vacuum-separated HfO2 (011) slab containing 8 cation layers and constructed from the monoclinic structure (space group P21/c), NH groups replacing surface oxygen one for one, 3 per 37 Å² on each face by PBEsol on r2SCAN+rVV10 geometries (remark: not checked against measurements; sensitive to the arrangement of H) → magnitude of the difference between its faces' vacuum levels 0.01 eV
a free-standing (110) film of 6 cation layers cut from tetragonal (P42/nmc) ZrO2, indexed on a 3.6 × 3.6 × 5.2 Å cell, with 1 HCl taken up on each face per 26 Å² cell by HSE06 on r2SCAN+rVV10 geometries (remark: not checked against measurements; the film left that phase as it relaxed, and what it became depends on the search; sensitive to the arrangement of H) → magnitude of the difference between its faces' vacuum levels 0.00 eV
slab model of the tetragonal Hf0.5Zr0.5O2 (101) surface (P42/nmc, free-standing, 5 cation layers), indexed with a = 3.6 Å, b = 3.6 Å, c = 5.2 Å, alternating Hf/Zr layers, coverage of 1 HF per 45 Å² surface cell on each side by r2SCAN+rVV10 (remark: not checked against measurements; sensitive to the arrangement of H) → magnitude of the difference between its faces' vacuum levels 0.08 eV, change in ionisation energy from the bare film (from the bulk band edge, mean of both faces) 0.21 eV
substrate-free film of 6 cation layers cut parallel to (10-10) from a wurtzite-type GaN crystal (P63mc), 2×1 supercell, 1 H2O adsorbed on each surface per 33 Å² cell by LDA on r2SCAN+rVV10 geometries (remark: not checked against measurements; sensitive to the arrangement of H) → magnitude of the difference between its faces' vacuum levels 0.00 eV